Compound & Symmetry & Functional & Remark & Result \\
\hline
A15 Mo$_{3}$Al & - & PBEsol+DMFT & - & max. long-lived d moment (PM state) 0.066 μ_B; largest instantaneous d-shell magnetic moment 1.755 μ_B; quasiparticle mass renormalization 1.103 \\
LiMnBr$_{4}$ & I$\bar{4}$ & PBEsol+DMFT & - & max. long-lived d moment (PM state) 4.111 μ_B; largest instantaneous d-shell magnetic moment 4.204 μ_B \\
HfTiMo$_{2}$ & Fm$\bar{3}$m & PBEsol+DMFT & - & max. long-lived d moment (PM state) 0.234 μ_B; largest instantaneous d-shell magnetic moment 1.796 μ_B; quasiparticle mass renormalization 1.156 \\
L12 Fe$_{3}$Pt & - & PBEsol+DMFT & - & max. long-lived d moment (PM state) 2.276 μ_B; largest instantaneous d-shell magnetic moment 2.643 μ_B \\
Y$_{2}$Co$_{2}$Ga & Immm & PBEsol+DMFT & - & max. long-lived d moment (PM state) 0.234 μ_B; largest instantaneous d-shell magnetic moment 1.455 μ_B; quasiparticle mass renormalization 1.342 \\
Sc$_{3}$RuPt$_{2}$ & P4/mmm & PBEsol+DMFT & - & max. long-lived d moment (PM state) 0.000 μ_B; largest instantaneous d-shell magnetic moment 1.434 μ_B; quasiparticle mass renormalization 1.016 \\
CoNi$_{2}$Ru & I4/mmm & PBEsol+DMFT & - & max. long-lived d moment (PM state) 0.410 μ_B; largest instantaneous d-shell magnetic moment 1.564 μ_B; quasiparticle mass renormalization 1.602 \\
Ni$_{4}$Au & C2/m & PBEsol+DMFT & - & max. long-lived d moment (PM state) 0.415 μ_B; largest instantaneous d-shell magnetic moment 1.042 μ_B; quasiparticle mass renormalization 2.740 \\
BaRuAsO$_{6}$ & P312 & PBEsol+DMFT & not the ground state & max. long-lived d moment (PM state) 2.406 μ_B; largest instantaneous d-shell magnetic moment 2.717 μ_B \\
La$_{2}$Ni$_{2}$Al & Immm & PBEsol+DMFT & - & max. long-lived d moment (PM state) 0.054 μ_B; largest instantaneous d-shell magnetic moment 1.008 μ_B; quasiparticle mass renormalization 1.149 \\
TiNbAl$_{4}$ & Amm2 & PBEsol+DMFT & - & max. long-lived d moment (PM state) 0.098 μ_B; largest instantaneous d-shell magnetic moment 1.723 μ_B; quasiparticle mass renormalization 1.113 \\
LaCuO$_{3}$ & R$\bar{3}$c & PBEsol+DMFT & - & max. long-lived d moment (PM state) 0.110 μ_B; largest instantaneous d-shell magnetic moment 0.941 μ_B; quasiparticle mass renormalization 1.318 \\